First-principles data

We ran r2SCAN on MnPtAu2 in P4/mmm, no. 123 and found that its electric field gradient (EFG) V_zz at manganese nuclei is 1.96 ×10²¹ V/m², its Mn quadrupolar asymmetry parameter η_Q is 0.02, its size of the Mn NMR quadrupolar coupling C_Q is 15.6 MHz and its frequency of the uppermost Mn NQR line is 4.69 MHz.
When Cs3Mg2GeBr9 in P-3m1, no. 164 is calculated with r2SCAN + SOC, the energy separation of the spin-split valence bands is 0.00 meV, the VB spin-splitting coefficient α is 0.00 eV Å, the spin splitting Δ_CB is 0.00 meV and the spin-splitting coefficient α_CB is 0.00 eV Å.
We ran r2SCAN+rVV10 on Nd(NO3)(SO4)·3H2O in P21/m, no. 11 and found that its energy separation between the two highest valence bands is 0.00 eV.
When barium manganate(VI) in P212121, no. 19 is calculated with HSE06, the calculated smallest direct band-gap energy E_g,dir is 1.89 eV.
We ran r2SCAN on K2MgH4 in I4/mmm, no. 139 and found that its bulk modulus is 24 GPa.
When AgNi(SO4)2 in C2/m is calculated with r2SCAN+U, the 4d orbital population per Ag atom (occupied states) is 9.4, the band center ε_4d − E_VBM of occupied Ag states is -2.64 eV, the 3d orbital population per Ni atom (occupied states) is 8.2, the band center ε_3d − E_VBM of occupied Ni states is -2.85 eV, the 3p orbital population per S atom (occupied states) is 1.2 and the band center ε_3p − E_VBM of occupied S states is -6.84 eV.
We ran r2SCAN+rVV10 on PtRhTe6 in R-3, no. 148 and found that its 5p orbital population per Te atom (occupied states) is 4.0 and its band center ε_5p − E_F of occupied Te states is -3.55 eV.
We ran r2SCAN on Ba2Pd4SnSb3 in P-4m2, no. 115 and found that its ε′(633 nm) is -6.5 and its imaginary part of the dielectric constant at a wavelength of 633 nm is 8.0.
When γ-tantalum oxide nitride is calculated with r2SCAN, the conduction-band effective mass is 1.20 mₑ.
We ran r2SCAN+rVV10 shifted to the HSE06 gap on AuHI in Fmmm, no. 69 and found that its refractive index n_a at 589 nm is 3.37, its real part of the refractive index for E ∥ b at 589 nm is 2.27 and its refractive index n_c at 589 nm is 2.78.
We ran r2SCAN on LaMg6Ga2 in P4/mmm and found that its ⟨q_Bader⟩(La) is 1.39 e, its ⟨q_Bader⟩(Mg) is 0.56 e and its ⟨q_Bader⟩(Ga) is -2.38 e.
We ran r2SCAN on Sr3Cu2Ag4 in C2/m, no. 12 and found that its L* is 83, its CIELAB red-green coordinate a* is -4, its b* value is 4 and its C* is 6.
We ran r2SCAN on Fe5Ga in C2/m, no. 12 and found that its Fe 3d projected DOS at the Fermi level (states/eV per Fe atom) is 0.44, its Ga 4s projected DOS at the Fermi level (states/eV per Ga atom) is 0.057 and its Ga 4p projected DOS at the Fermi level (states/eV per Ga atom) is 0.22.
When KTlH2Cl4 in I422 is calculated with r2SCAN, the ⟨q_Bader⟩(K) is 0.88 e, the ⟨q_Bader⟩(Tl) is 0.76 e, the ⟨q_Bader⟩(H) is 0.42 e and the ⟨q_Bader⟩(Cl) is -0.62 e.
When Mg2Pd5Bi in Pbam is calculated with r2SCAN, the shortest Mg–Pd distance is 2.66 angstrom, the shortest Pd–Bi distance is 2.76 angstrom and the nearest-neighbour spacing d(Pd–Pd) is 2.82 angstrom.
When RbFe2Te3 in Cmcm, no. 63 is calculated with r2SCAN+rVV10, the calculated electronic band gap is 0.78 eV.
We ran r2SCAN + SOC on RbKCd3O4 in Cm, no. 8 and found that its energy separation of the spin-split valence bands is 1 meV and its spin splitting Δ_CB is 0.00 meV.
When Sr3Cu2RuO9 in P-3m1, no. 164 is calculated with r2SCAN, the net magnetic moment μ is 0.00 μB/atom.
We ran r2SCAN on LaMoMnSi2 in I-4m2, no. 119 and found that its spontaneous magnetization is 0.26 T and its Fermi-level spin polarization is -35 %.
When In11Sn in P6/mmm is calculated with r2SCAN, the In 5s projected DOS at the Fermi level (states/eV per In atom) is 0.12, the In 5p projected DOS at the Fermi level (states/eV per In atom) is 0.31, the Sn 5s projected DOS at the Fermi level (states/eV per Sn atom) is 0.094 and the Sn 5p projected DOS at the Fermi level (states/eV per Sn atom) is 0.54.
We ran r2SCAN on Ba2Sr3Ca in C2/c, no. 15 and found that its shortest Sr–Ca distance is 3.92 angstrom and its nearest-neighbour spacing d(Ba–Ba) is 4.19 angstrom.
When BaMg5Pt2 in Immm is calculated with r2SCAN, the formation energy is -0.61 eV atom⁻¹.
We ran r2SCAN on HfZrMnRh in F-43m and found that its ⟨q_Bader⟩(Hf) is 1.39 e, its ⟨q_Bader⟩(Zr) is 1.45 e, its ⟨q_Bader⟩(Mn) is -0.88 e and its ⟨q_Bader⟩(Rh) is -1.96 e.
We ran r2SCAN on Ca4PdSn8 in Pmm2, no. 25 and found that its hyperbolic spectral bandwidth Δ(ħω) is 0.00 eV and its absorptive part ε_2 of the interband dielectric function averaged from 800 to 2500 nm is 52.